Within r²SCAN with HSE06 band edges, Zn on Cd's site in CdZn4O5 in I-4m2 (in the growth that favours it most) (remark: Its formation energy is below zero at every Fermi level, so either the crystal takes up this defect in bulk, or a competing phase that would limit it isn't listed) is found to have a formation energy with Fermi level in mid gap of -0.23 eV. Ruthenium in an interstitial position (Ru$_\text{i}$) in cubic scandia in Ia$\bar{3}$ was studied in HSE06 (remark: further charges may be stable), where its transition level above valence band (+4/+3) equals 0.44 eV, its transition level below conduction band (+4/+3) equals 5.28 eV, its transition level above valence band (+3/+2) equals 1.43 eV, its transition level below conduction band (+3/+2) equals 4.28 eV, its transition level above valence band (+2/+1) equals 4.03 eV and its transition level below conduction band (+2/+1) equals 1.69 eV.